Relaxed structures from a DFT study of Ga on P's site at the P core of the 30° Shockley partial in InP (F-43m)

They can include metastable forms and reference structures, such as a clean host or a free molecule. Learned potentials proposed many of the starting structures, and made any amorphous part.

The defect in the dipole's cell (GaIn288P287), relaxed in r2SCAN:
576
Lattice="22.3452 -20.4671 0.9988 21.172 20.4671 -0.9253 0 0 16.707" pbc="T T T"
P 13.012 9.812 -0.407
In 27.548 7.201 -0.256
P 27.511 9.755 -0.256
In 15.443 10.644 -0.275
In 29.909 10.619 -0.346
P 17.891 6.385 -0.227
P 25.138 6.362 -0.195
In 20.311 7.223 -0.192
P 20.285 9.78 -0.205
In 22.699 10.623 -0.201
P 15.475 13.204 -0.247
P 22.705 13.183 -0.159
In 17.9 14.047 -0.168
In 25.115 14.026 -0.193
In 25.212 3.808 -0.135
P 17.98 16.604 -0.072
P 25.157 16.591 -0.105
In 22.923 0.409 0.022
In 20.405 17.467 -0.049
In 15.742 0.428 0.065
In 27.992 -2.977 0.234
P 13.36 -0.438 0.191
In 13.478 -3.01 0.287
P 30.531 -7.213 0.39
P 32.98 -3.731 0.369
In 11.179 -6.579 0.463
In 32.952 -6.309 0.483
P 11.181 -4.075 0.472
P 8.737 -7.311 0.617
In 6.4 -3.06 0.766
In 35.424 -2.922 0.851
P 6.714 -0.48 0.933
In 4.269 0.438 1.048
P 42.994 -0.442 1.112
In 40.594 0.427 1.173
P 35.633 -0.393 1.284
P 4.46 2.991 1.254
In 6.884 3.865 1.289
Ga 9.771 -0.785 1.353
P 6.937 6.416 1.42
In 35.934 3.879 1.52
P 35.975 6.429 1.557
In 9.373 7.239 1.61
P 11.891 3.066 1.716
P 33.529 3.12 1.69
In 31.147 7.271 1.702
P 31.13 9.815 1.729
In 11.803 10.694 1.663
In 14.329 3.869 1.847
P 14.255 6.423 1.763
P 28.762 6.374 1.828
P 16.663 9.804 1.825
In 26.294 10.58 1.841
In 28.825 3.816 1.889
P 21.513 6.364 1.905
In 16.682 7.248 1.851
In 23.926 7.201 1.894
P 23.885 9.754 1.886
In 19.084 10.64 1.883
P 26.27 13.127 1.883
P 19.101 13.197 1.924
In 21.516 14.044 1.94
P 31.266 -0.451 1.977
P 19.168 2.97 1.953
P 26.423 2.963 1.957
In 21.583 3.81 1.968
P 21.583 16.604 2.036
In 23.997 17.459 2.01
P 24.164 -0.444 2.107
In 19.312 0.42 2.127
In 26.567 0.411 2.07
P 16.906 -0.43 2.179
In 11.971 0.566 2.159
P 19.55 -17.481 2.301
In 21.958 -16.621 2.255
P 22.017 -14.062 2.337
In 24.43 -13.209 2.344
In 21.989 -6.393 2.336
P 21.918 -3.838 2.258
In 17.068 -2.984 2.29
In 24.332 -2.993 2.268
In 33.516 0.654 2.333
In 17.203 -13.193 2.397
P 24.449 -10.65 2.372
P 17.201 -10.639 2.421
In 19.608 -9.793 2.373
In 26.867 -9.798 2.417
P 19.577 -7.237 2.352
P 26.856 -7.241 2.383
In 14.734 -6.397 2.437
P 14.672 -3.838 2.387
P 29.231 -3.832 2.355
In 31.653 -2.947 2.393
In 29.278 -6.386 2.459
In 9.83 -3.133 2.466
P 31.733 -10.657 2.559
In 12.373 -9.831 2.56
P 12.348 -7.284 2.595
P 34.169 -7.201 2.6
In 7.504 -6.545 2.727
In 36.606 -6.388 2.829
P 7.488 -4.019 2.82
P 36.669 -3.831 2.922
In 39.117 -3.004 3.021
In 7.858 0.578 3.034
P 3.05 -0.445 3.099
P 39.39 -0.456 3.24
In 0.643 0.435 3.154
In 36.995 0.373 3.353
P 8.147 3.062 3.419
P 37.112 2.956 3.571
P 10.59 6.382 3.74
In 34.777 7.258 3.661
In 10.624 3.816 3.775
In 32.384 3.977 3.806
P 32.348 6.504 3.795
In 13.017 7.249 3.837
P 13.014 9.817 3.774
In 29.927 10.622 3.838
In 27.554 7.218 3.919
P 27.52 9.771 3.921
In 15.441 10.653 3.904
P 15.464 13.214 3.932
P 15.514 2.974 3.97
P 30.037 2.962 3.964
In 17.944 3.814 4.028
In 25.211 3.812 4.038
P 17.884 6.374 3.952
P 25.147 6.367 3.98
In 20.304 7.217 3.989
P 20.284 9.776 3.973
In 22.698 10.623 3.98
P 22.71 13.183 4.021
In 17.89 14.049 4.014
In 25.12 14.031 3.987
In 30.122 0.385 4.105
P 22.806 2.964 4.063
P 17.957 16.606 4.117
P 25.174 16.597 4.083
In 20.378 17.469 4.131
P 27.729 -0.451 4.195
P 20.561 -0.44 4.197
In 15.59 0.419 4.211
In 22.958 0.413 4.184
P 23.162 -17.474 4.34
In 25.582 -16.616 4.348
In 20.702 -2.992 4.338
P 13.126 -0.416 4.301
In 18.33 -16.629 4.396
P 25.644 -14.058 4.435
In 20.803 -13.209 4.429
P 23.206 -7.242 4.431
In 18.367 -6.394 4.441
P 18.3 -3.841 4.367
P 25.559 -3.844 4.375
In 13.413 -2.974 4.439
In 27.98 -2.991 4.418
P 18.396 -14.066 4.471
In 28.062 -13.194 4.503
P 20.815 -10.649 4.459
P 28.095 -10.634 4.517
In 15.998 -9.798 4.519
In 23.228 -9.799 4.455
P 15.965 -7.246 4.504
In 25.624 -6.398 4.46
P 32.994 -3.72 4.543
P 13.603 -10.667 4.614
In 30.521 -9.777 4.63
P 30.534 -7.207 4.568
P 11.013 -3.801 4.647
In 11.105 -6.379 4.658
In 32.956 -6.301 4.659
P 8.731 -7.298 4.808
In 6.42 -3.044 4.92
In 35.463 -2.965 5.022
P 6.724 -0.463 5.063
In 33.599 0.647 5.131
In 4.285 0.434 5.178
P 42.921 -0.438 5.283
In 40.522 0.429 5.368
P 4.459 2.989 5.432
P 35.851 -0.469 5.485
In 6.88 3.87 5.521
P 6.934 6.422 5.603
In 35.961 3.886 5.675
P 35.985 6.433 5.735
In 9.367 7.247 5.803
In 11.8 10.695 5.843
P 11.84 2.901 5.93
P 33.572 3.097 5.862
P 14.231 6.373 5.946
In 31.144 7.277 5.905
P 31.133 9.818 5.918
In 14.272 3.808 6.035
In 28.814 3.821 6.032
P 28.758 6.379 6.002
In 16.66 7.222 6.027
P 16.65 9.783 5.999
In 26.311 10.606 6.018
P 19.183 2.973 6.126
P 26.415 2.965 6.131
In 21.596 3.816 6.143
P 21.524 6.371 6.08
In 23.937 7.212 6.068
P 23.901 9.768 6.062
In 19.073 10.627 6.059
P 19.095 13.186 6.097
P 26.298 13.161 6.065
In 21.508 14.04 6.114
P 31.47 -0.38 6.181
P 21.569 16.6 6.204
In 23.976 17.47 6.176
P 16.933 -0.434 6.253
P 24.139 -0.447 6.296
In 19.335 0.42 6.255
In 26.532 0.412 6.27
In 21.939 -16.615 6.43
P 21.915 -3.839 6.44
In 17.074 -2.987 6.436
In 24.328 -2.995 6.448
P 19.53 -17.479 6.475
P 22.01 -14.057 6.512
In 24.423 -13.199 6.52
P 24.449 -10.641 6.547
P 19.577 -7.237 6.533
In 21.988 -6.393 6.515
P 14.678 -3.849 6.494
P 29.258 -3.807 6.53
In 12.09 0.394 6.532
In 17.211 -13.191 6.571
P 17.204 -10.637 6.602
In 19.611 -9.792 6.551
In 26.869 -9.788 6.598
P 26.865 -7.228 6.561
In 14.745 -6.407 6.588
In 29.289 -6.368 6.636
In 31.683 -2.902 6.571
P 31.73 -10.652 6.742
In 12.378 -9.842 6.696
P 12.357 -7.296 6.683
P 34.165 -7.201 6.778
In 7.526 -6.469 6.907
In 9.926 -3.119 6.884
In 36.601 -6.392 7.02
P 7.526 -3.918 7.012
P 36.654 -3.837 7.13
In 39.094 -2.989 7.21
P 3.005 -0.433 7.219
In 0.613 0.439 7.291
In 7.684 0.452 7.273
P 39.331 -0.438 7.457
In 36.935 0.452 7.604
P 8.097 2.972 7.603
P 9.931 -0.642 7.735
P 37.112 3.005 7.76
In 34.769 7.263 7.836
In 10.569 3.76 7.948
P 10.577 6.339 7.91
P 13.007 9.802 7.949
In 32.371 3.888 7.956
P 32.36 6.441 7.963
In 13 7.23 8.012
In 29.911 10.629 8.013
P 15.553 2.98 8.14
P 30 2.995 8.13
P 17.895 6.39 8.127
In 27.55 7.208 8.099
P 20.285 9.781 8.149
P 27.515 9.764 8.099
In 15.437 10.637 8.081
P 15.468 13.198 8.108
In 30.174 0.449 8.212
P 22.807 2.964 8.243
In 17.966 3.838 8.197
In 25.215 3.812 8.218
P 25.142 6.367 8.159
In 20.314 7.226 8.163
In 22.7 10.624 8.154
P 22.7 13.181 8.197
In 17.892 14.044 8.187
In 25.107 14.026 8.162
P 27.777 -0.433 8.344
P 17.965 16.601 8.283
P 25.131 16.583 8.251
In 20.386 17.47 8.308
P 20.522 -0.433 8.378
In 15.85 0.442 8.373
In 22.929 0.411 8.37
P 23.146 -17.472 8.509
In 25.564 -16.606 8.515
P 18.281 -3.832 8.538
In 20.689 -2.985 8.513
P 13.514 -0.481 8.462
In 18.34 -16.617 8.581
P 25.636 -14.05 8.607
In 20.805 -13.203 8.609
P 20.819 -10.644 8.637
In 23.231 -9.794 8.634
P 23.211 -7.237 8.609
In 18.358 -6.39 8.617
In 25.628 -6.389 8.636
P 25.569 -3.833 8.551
In 13.543 -3.039 8.624
In 27.99 -2.976 8.587
P 18.399 -14.057 8.651
In 28.057 -13.197 8.686
P 28.091 -10.635 8.698
In 15.986 -9.798 8.695
P 15.952 -7.24 8.679
P 30.529 -7.209 8.747
P 32.981 -3.73 8.724
P 13.583 -10.651 8.787
In 30.517 -9.778 8.811
In 11.179 -6.583 8.82
In 32.952 -6.307 8.839
P 11.225 -4.066 8.816
P 8.739 -7.296 8.975
In 6.348 -3.017 9.103
In 35.426 -2.922 9.207
P 6.391 -0.451 9.248
In 4.065 0.473 9.372
P 42.963 -0.439 9.463
In 40.571 0.428 9.527
P 35.644 -0.393 9.641
P 4.415 3.008 9.611
In 6.865 3.842 9.681
P 6.926 6.399 9.782
In 35.937 3.877 9.873
P 35.979 6.427 9.909
P 9.983 -0.652 9.98
P 33.532 3.117 10.045
In 9.362 7.224 9.973
In 11.798 10.686 10.019
P 11.896 2.929 10.069
P 14.246 6.39 10.116
In 31.149 7.271 10.055
P 31.134 9.816 10.083
In 14.307 3.832 10.197
In 28.825 3.817 10.243
P 28.763 6.376 10.182
In 16.671 7.233 10.205
In 23.937 7.218 10.248
P 16.656 9.791 10.179
P 23.905 9.774 10.239
In 19.077 10.633 10.236
In 26.315 10.616 10.194
P 26.309 13.173 10.232
P 31.27 -0.45 10.332
P 19.182 2.977 10.304
P 26.423 2.965 10.311
In 21.595 3.821 10.321
P 21.525 6.376 10.257
P 19.094 13.191 10.277
In 21.508 14.041 10.294
In 26.563 0.412 10.425
P 21.567 16.6 10.389
In 23.975 17.463 10.362
P 16.951 -0.428 10.518
P 24.157 -0.44 10.463
In 12.249 0.412 10.466
In 19.347 0.426 10.477
In 21.94 -16.613 10.609
P 21.914 -3.834 10.612
In 17.099 -2.983 10.637
In 24.329 -2.991 10.621
P 19.537 -17.48 10.654
P 22.009 -14.056 10.691
In 24.421 -13.202 10.7
P 24.444 -10.644 10.726
In 19.609 -9.791 10.727
P 19.575 -7.234 10.706
P 26.853 -7.235 10.739
In 21.987 -6.39 10.69
P 14.711 -3.857 10.734
P 29.23 -3.828 10.71
In 31.653 -2.945 10.748
In 33.522 0.651 10.688
In 17.206 -13.193 10.751
P 17.202 -10.637 10.776
In 26.862 -9.792 10.775
In 14.755 -6.413 10.785
In 29.275 -6.382 10.814
In 9.969 -3.128 10.802
P 31.728 -10.669 10.915
In 12.382 -9.848 10.905
P 12.369 -7.304 10.93
P 34.167 -7.207 10.954
In 7.538 -6.448 11.073
P 7.564 -3.895 11.135
In 36.603 -6.392 11.185
In 7.838 0.424 11.162
P 36.667 -3.834 11.278
In 39.115 -3.004 11.381
P 2.961 -0.442 11.464
In 0.582 0.44 11.522
P 39.399 -0.457 11.61
In 37.002 0.373 11.716
P 8.149 2.928 11.74
P 37.111 2.956 11.928
In 34.781 7.254 12.014
In 10.605 3.742 12.098
P 10.588 6.326 12.077
P 32.35 6.502 12.147
P 13.009 9.8 12.125
In 32.385 3.975 12.159
In 13.005 7.227 12.185
In 29.927 10.639 12.183
P 15.53 2.976 12.321
P 30.038 2.963 12.317
P 17.89 6.379 12.304
P 25.149 6.372 12.334
In 20.31 7.222 12.34
In 27.556 7.224 12.271
P 20.288 9.781 12.325
P 27.524 9.78 12.274
In 15.436 10.645 12.257
In 22.703 10.628 12.33
P 15.462 13.208 12.285
In 25.128 14.04 12.334
P 22.808 2.967 12.418
In 17.954 3.822 12.377
In 25.212 3.816 12.392
P 22.717 13.188 12.37
In 17.889 14.047 12.369
P 25.193 16.602 12.414
P 27.727 -0.449 12.549
In 22.954 0.415 12.546
In 30.122 0.385 12.458
P 17.959 16.605 12.474
In 20.382 17.469 12.492
P 20.554 -0.435 12.57
In 15.681 0.428 12.57
P 23.138 -17.47 12.693
In 25.555 -16.602 12.701
P 18.301 -3.834 12.732
P 25.555 -3.84 12.729
In 20.705 -2.987 12.698
P 13.263 -0.446 12.661
In 18.328 -16.628 12.755
P 18.395 -14.065 12.828
P 25.632 -14.046 12.791
In 20.801 -13.208 12.788
P 20.812 -10.647 12.816
In 23.225 -9.798 12.813
P 23.202 -7.24 12.787
In 18.369 -6.39 12.799
In 25.621 -6.394 12.815
In 13.482 -3.003 12.803
In 27.977 -2.99 12.772
In 28.055 -13.195 12.858
P 28.092 -10.634 12.871
In 16 -9.797 12.877
P 15.967 -7.243 12.869
P 30.533 -7.208 12.92
P 32.994 -3.72 12.897
P 13.607 -10.672 12.966
In 30.518 -9.778 12.98
In 11.131 -6.416 12.99
In 32.955 -6.302 13.012
P 11.087 -3.843 12.973
P 8.737 -7.277 13.147
In 6.434 -3.009 13.264
P 6.691 -0.442 13.32
In 35.463 -2.966 13.378
In 4.281 0.437 13.484
In 33.602 0.646 13.487
P 42.937 -0.44 13.684
In 40.534 0.426 13.746
P 35.853 -0.47 13.844
P 4.456 2.989 13.766
In 6.894 3.831 13.815
P 6.939 6.393 13.937
In 35.961 3.888 14.033
P 35.984 6.436 14.094
In 9.368 7.233 14.129
P 33.573 3.097 14.217
In 11.799 10.691 14.191
P 11.86 2.914 14.262
P 14.238 6.38 14.295
In 31.142 7.28 14.253
P 31.131 9.821 14.262
In 14.282 3.817 14.381
In 28.813 3.821 14.384
P 21.523 6.37 14.433
P 28.757 6.379 14.353
In 16.665 7.228 14.38
In 23.936 7.211 14.422
P 16.655 9.788 14.351
P 23.9 9.768 14.415
In 19.078 10.632 14.411
In 26.31 10.605 14.372
P 19.104 13.191 14.449
P 26.298 13.16 14.414
P 31.471 -0.38 14.534
P 19.18 2.973 14.481
P 26.414 2.965 14.485
In 21.594 3.815 14.498
In 21.52 14.046 14.464
In 24.013 17.47 14.52
In 19.32 0.421 14.636
In 26.53 0.412 14.624
P 21.597 16.607 14.555
P 16.912 -0.428 14.665
P 24.137 -0.446 14.655
P 19.53 -17.48 14.834
In 21.938 -16.618 14.792
P 21.913 -3.838 14.8
In 17.076 -2.982 14.807
In 24.327 -2.995 14.805
In 12.127 0.408 14.803
P 22.009 -14.059 14.872
In 17.21 -13.189 14.929
In 24.422 -13.2 14.882
P 24.449 -10.642 14.904
In 19.609 -9.791 14.909
In 26.868 -9.787 14.95
P 19.574 -7.235 14.892
P 26.864 -7.228 14.913
In 21.986 -6.392 14.873
P 14.682 -3.84 14.895
P 29.257 -3.808 14.882
In 31.682 -2.902 14.923
P 17.202 -10.635 14.962
In 12.381 -9.849 15.048
P 12.362 -7.306 15.034
In 14.744 -6.401 14.955
In 29.288 -6.368 14.988
P 31.731 -10.663 15.084
P 34.165 -7.204 15.129
In 9.947 -3.165 15.168
In 7.528 -6.474 15.259
P 7.535 -3.928 15.343
In 36.602 -6.394 15.373
P 36.657 -3.838 15.484
In 7.757 0.468 15.469
In 39.097 -2.991 15.567
P 3.122 -0.436 15.607
P 9.979 -0.672 15.689
In 0.696 0.427 15.675
P 39.332 -0.44 15.824
P 8.114 2.979 15.927
In 36.937 0.453 15.963
P 37.113 3.006 16.117
P 10.581 6.362 16.247
In 34.765 7.269 16.193
In 10.577 3.789 16.269
In 32.369 3.891 16.308
P 32.356 6.444 16.314
In 13.007 7.242 16.359
P 15.537 2.975 16.496
P 30 2.995 16.483
In 30.175 0.449 16.564
P 22.803 2.961 16.598
In 17.955 3.828 16.55
P 20.515 -0.435 16.747
P 27.779 -0.435 16.696
P 23.167 -17.478 16.863
In 18.343 -16.619 16.939
In 25.586 -16.623 16.863
P 18.276 -3.831 16.908
P 25.571 -3.835 16.904
In 20.685 -2.988 16.875
P 18.4 -14.059 17.007
P 25.647 -14.063 16.962
In 20.805 -13.205 16.966
In 28.067 -13.205 17.02
P 20.82 -10.646 16.992
P 28.095 -10.643 17.043
In 23.232 -9.796 16.99
P 15.944 -7.235 17.047
P 23.212 -7.239 16.963
In 18.352 -6.388 16.977
In 25.629 -6.39 16.99
P 13.576 -10.643 17.15
In 15.981 -9.793 17.054
In 30.52 -9.783 17.155
